Calculated properties

Q: What does r2SCAN meta-GGA give for AgAu8Ga2 (C2/m, no. 12)?
A: The states at Fermi level with spin-orbit coupling is 0.23 per eV per atom.

Q: What does r2SCAN meta-GGA give for Ba2Au4Ga3Sn (P-4m2, no. 115)?
A: The volume is 23.7 Å³/atom.

Q: What does r²SCAN+U give for Sr2ErMoO6 (P21/c)?
A: The Curie temperature without 4f moments is 15 K, the mean field temperature without 4f moments is 23 K, the Curie Weiss temperature without 4f moments is 23 K, the magnon bandwidth is 32 meV, the spin wave stiffness is 40 meV Å² and the exchange stiffness is 0.12 pJ/m.

Q: What does r2SCAN meta-GGA give for ZrPdAgAl (F-43m)?
A: The interband ε2 (3 eV) is 10 and the interband ε2 (5 eV) is 12.

Q: What does r2SCAN meta-GGA give for ScVGe (I4/mmm)?
A: The plasma frequency is 2.05 eV, the rms Fermi velocity is 2.58 ×10⁵ m/s, the resistivity times mean free path is 33.0 ×10⁻¹⁶ Ω m², the lowest plasma frequency is 1.36 eV, the highest plasma frequency is 2.32 eV and the resistivity times mean free path along best axis is 26.5 ×10⁻¹⁶ Ω m².

Task: estimate the r2SCAN meta-GGA result for MgNbB4 (Immm, no. 71).
Answer: states at the Fermi level 0.19 per eV per atom

Task: estimate the r2SCAN meta-GGA result for Ag6SeF5 (C2/m, no. 12).
Answer: mean Bader basin volume (Ag) 17.2 Å³, mean Bader basin volume (Se) 20.4 Å³ and mean Bader basin volume (F) 12.0 Å³

Q: What does r2SCAN meta-GGA give for La4Ni2Zn3 (P2/m, no. 10)?
A: The width of hyperbolic range is 0.00 eV and the mean interband ε2 from 800 to 2500 nm is 46.

Q: What does r²SCAN shifted to the HSE06 gap give for SrHg2F8 (I422)?
A: The refractive index at long wavelengths is 1.72, the electronic permittivity is 2.95, the refractive index at 589 nm is 1.83, the birefringence at long wavelengths is 0.103, the birefringence at 589 nm is 0.177 and the onset of direct absorption at 1 per μm is 2.37 eV.

Q: What does r2SCAN meta-GGA give for Ag3In(IO3)6 (P-1, no. 2)?
A: The energy above hull is 5 meV/atom, the cohesive energy is 2.93 eV/atom, the density is 5.64 g/cm³ and the formation energy with spin-orbit coupling is -0.430 eV/atom.

Q: What does r2SCAN meta-GGA give for ScZr4Co5 (P4/mmm, no. 123)?
A: The volume is 16.4 Å³/atom.

Q: What does r²SCAN+rVV10 give for PaHTeSe (R3m)?
A: The distance to the next valence band is 0.26 eV.

Task: estimate the r2SCAN meta-GGA result for TaRhGa (P63/mmc, no. 194).
Answer: states at Fermi level with spin-orbit coupling 0.57 per eV per atom

Q: What does r²SCAN shifted to the HSE06 gap give for alpha-Ga4GeO8?
A: The onset of direct absorption at 1 per μm is 4.83 eV, the calculated onset above band gap is 0.58 eV, the onset of direct absorption at 10 per μm is 5.53 eV, the direct absorption at 589 nm is 0.00 per μm and the efficiency of an ideal solar cell 0.5 μm thick by direct absorption is 0.0 %.

Task: estimate the r2SCAN meta-GGA result for Ti2Ni-type Mg2Pd.
Answer: bulk modulus 75 GPa

Q: What does r2SCAN meta-GGA give for YSc2O4 (Cmcm, no. 63)?
A: The states at the Fermi level is 0.14 per eV per atom.

Task: estimate the r²SCAN+rVV10 result for RbNpSe2 (R-3m).
Answer: site moments (Np) 3.76 μB and site moments (Se) -0.04 μB

Task: estimate the r2SCAN meta-GGA result for BaAu2Sn2 (P4/nmm, no. 129).
Answer: field gradient Vzz (Ba) 2.66 ×10²¹ V/m², field gradient's asymmetry (Ba) 0.00, quadrupole coupling size (Ba) 15.2 MHz and highest NQR line (Ba) 7.58 MHz

Q: What does r2SCAN meta-GGA give for Mn2Pd6B (P4/mmm, no. 123)?
A: The states at the Fermi level per eV per atom of its element (Mn 3d) is 0.10, the states at the Fermi level per eV per atom of its element (Pd 4d) is 0.11 and the states at the Fermi level per eV per atom of its element (B 2p) is 0.21.

Task: estimate the r2SCAN meta-GGA result for Zr6RuN4 (Cmcm).
Answer: nearest neighbours (Zr–N) 2.24 Å and nearest neighbours (Zr–Ru) 2.60 Å

Q: What does r2SCAN meta-GGA give for Mg2CoRuP2 (Ibam, no. 72)?
A: The states at the Fermi level is 0.48 per eV per atom.

Q: What does r²SCAN+rVV10 give for SeF (P1, no. 1)?
A: The mean Bader charge (Se) is 0.63 e and the mean Bader charge (F) is -0.63 e.

Q: What does r²SCAN+rVV10 give for C8H12BiCu2I5N4 (P-1, no. 2)?
A: The energy of formation is -0.12 eV/atom.

Task: estimate the r2SCAN meta-GGA result for La2AgIn2 (C2/m, no. 12).
Answer: bulk modulus 54 GPa